Calculated properties

We ran PET-OMat-S (machine-learned potential) on CoNi₂Sn₂S₂ in No. 12 and found that its formation energy is -0.4 eV atom⁻¹.